DFT results

Crystal	Symmetry	Case	Theory	Remark	Result
CoSn(BO₃)₂(101̄4) slab	#148	terminated by 2 O over CoSnB₂O₂	r2SCAN+U	-	E_surf 1.0 J/m²
BaAlNbO₅	#15	titanium dopant on a niobium site (Ti_Nb)	r2SCAN with HSE06 band edges	further charges may be stable	number of unpaired electrons in the +2 charge state 1; number of unpaired electrons in the +1 charge state 0.00; number of unpaired electrons in the -1 charge state 0.00